{"compound": "YSc5N6", "space_group": "P-3m1", "system": "neutral Sc vacancy (site 3 of 3), 36-atom cell", "method": "DFT-LDA", "remark": "doubtful", "density of states within about 0.4 eV of the Fermi energy [states/eV per atom]": 0.285}
{"compound": "PtSTe", "space_group": "Cm", "method": "DFT (PBEsol)", "density of states within about 0.4 eV of the Fermi energy [states/eV per atom]": 0.297}
{"compound": "CoPtLu₂Sb₂", "space_group": "#160", "method": "DFT (r2SCAN)", "density of states within about 0.4 eV of the Fermi energy [states/eV per atom]": 0.587}
{"compound": "W2AuAl5", "space_group": "P4/mmm", "system": "neutral Au vacancy, 32-atom cell", "method": "DFT (PBEsol)", "density of states within about 0.4 eV of the Fermi energy [states/eV per atom]": 0.320}
{"compound": "WHfN₂", "space_group": "#187", "system": "neutral interstitial oxygen atom (Oᵢ), 36-atom simulation cell", "method": "DFT (PBE)", "density of states within about 0.4 eV of the Fermi energy [states/eV per atom]": 0.167}
{"compound": "Ni₃Pd₂Ir₃Si₄", "space_group": "#6", "method": "DFT (PBE)", "density of states within about 0.4 eV of the Fermi energy [states/eV per atom]": 0.448}
{"compound": "SnTi₂CN₂", "space_group": "#156", "system": "neutral antisite tin on the titanium sublattice (SnTi) (next to 6 N), 24-atom simulation cell", "method": "DFT (PBE)", "density of states within about 0.4 eV of the Fermi energy [states/eV per atom]": 0.290}
{"compound": "WMoIrCoCu4", "space_group": "Amm2", "method": "MS2", "density of states within about 0.4 eV of the Fermi energy [states/eV per atom]": 0.861}
{"compound": "MnTiSrBaO₆", "space_group": "#47", "method": "DFT (PBE)", "remark": "doubtful", "density of states within about 0.4 eV of the Fermi energy [states/eV per atom]": 0.068, "DOS spin polarization near EF [%]": 73.36}
{"compound": "AlInAs₂", "space_group": "#164", "system": "beryllium at the aluminum position (BeAl), 1 out of 9", "method": "DFT (r2SCAN)", "remark": "doubtful", "density of states within about 0.4 eV of the Fermi energy [states/eV per atom]": 0.351}
{"compound": "CrB-type NiB", "method": "WC", "density of states within about 0.4 eV of the Fermi energy [states/eV per atom]": 0.332}
{"compound": "SnCo₂Au", "space_group": "#187", "system": "palladium at the gold position (PdAu), x_Pd = 25%", "method": "DFT (PBEsol)", "density of states within about 0.4 eV of the Fermi energy [states/eV per atom]": 1.126, "DOS spin polarization near EF [%]": -58.90, "total magnetization of the cell [Bohr magnetons]": 9.78, "max. atomic spin moment ms [Bohr magnetons]": 1.236}
{"compound": "Sn₂Li₅", "space_group": "#166", "system": "neutral lithium vacancy defect (VLi) (next to 5 Li and 3 Sn), 28-atom simulation cell", "method": "DFT (r2SCAN)", "density of states within about 0.4 eV of the Fermi energy [states/eV per atom]": 0.178}
{"compound": "TaHfC₂", "space_group": "#123", "method": "DFT (r2SCAN)", "density of states within about 0.4 eV of the Fermi energy [states/eV per atom]": 0.220}
{"compound": "PdCoTe₄", "space_group": "#10", "system": "biaxial ε∥ = -1.6% in (001) ∥ {10-10}_hex of the parent lattice", "method": "DFT-LDA", "density of states within about 0.4 eV of the Fermi energy [states/eV per atom]": 0.435}
{"compound": "PtBaSi₃", "space_group": "#107", "system": "neutral native silicon interstitial (Siᵢ), 25-atom simulation cell", "method": "DFT (PBEsol)", "density of states within about 0.4 eV of the Fermi energy [states/eV per atom]": 0.315}
{"compound": "TiHf₄CN₄", "space_group": "#8", "method": "DFT (PBE)", "density of states within about 0.4 eV of the Fermi energy [states/eV per atom]": 0.292}
{"compound": "Ni₃PdGe₂Si₂", "space_group": "#6", "system": "bismuth at the germanium position (BiGe) (next to 2 Ge, 4 Ni and 2 Pd), x_Bi = 12.5%", "method": "DFT (PBE)", "density of states within about 0.4 eV of the Fermi energy [states/eV per atom]": 0.345}
{"compound": "TaWMoP3", "space_group": "P3m1", "system": "neutral W vacancy, 24-atom cell", "method": "DFT (PBEsol)", "density of states within about 0.4 eV of the Fermi energy [states/eV per atom]": 0.394}
{"compound": "WC-type NbN", "space_group": "#187", "system": "carbon at the nitrogen position (CN), 1 out of 18", "method": "DFT (r2SCAN)", "remark": "doubtful", "density of states within about 0.4 eV of the Fermi energy [states/eV per atom]": 0.165}
{"compound": "Fe₃PtNi₂", "space_group": "#12", "method": "DFT (PBEsol)", "density of states within about 0.4 eV of the Fermi energy [states/eV per atom]": 1.018, "DOS spin polarization near EF [%]": -52.79, "max. atomic spin moment ms [Bohr magnetons]": 2.677}
{"compound": "ZrN", "space_group": "P-3m1", "system": "S substituting for N, 1 in 18", "method": "optB88-vdW", "density of states within about 0.4 eV of the Fermi energy [states/eV per atom]": 0.402}
{"compound": "Ti₃Hf₂CN₄", "space_group": "#166", "system": "boron at the nitrogen position (BN) (next to 3 Hf and 3 Ti), x_B = 8.33%", "method": "DFT (r2SCAN)", "density of states within about 0.4 eV of the Fermi energy [states/eV per atom]": 0.314}
{"compound": "NiCo₂Fe₂Ru", "space_group": "#107", "method": "DFT (PBEsol)", "density of states within about 0.4 eV of the Fermi energy [states/eV per atom]": 1.196, "DOS spin polarization near EF [%]": -8.55, "max. atomic spin moment ms [Bohr magnetons]": 2.435}